First-principles data

rhombohedral CdGaSbTe in R3m, No. 160, carriers: electrons by hybrid DFT (HSE06) -> HSE06 electron effective mass along the lightest direction 0.04 m0, m_e* (HSE06, heaviest direction) 0.07 m0, assured electron density-of-states effective mass (HSE06) 0.04 m0, HSE06 conduction-band complexity factor 0.9, assured n-type complexity factor calculated with the HSE06 hybrid functional 0.9, smallest HSE06 direct gap between the first and second conduction bands near the band edge 1.34 eV
tetragonal TlIBr in I4/mmm, No. 139, carriers: electrons by hybrid DFT (HSE06) -> HSE06 electron effective mass along the lightest direction 0.30 m0, m_e* (HSE06, heaviest direction) 1.77 m0, assured electron density-of-states effective mass (HSE06) 0.87 m0, HSE06 conduction-band complexity factor 1.5, assured n-type complexity factor calculated with the HSE06 hybrid functional 1.5, smallest HSE06 direct gap between the first and second conduction bands near the band edge 2 eV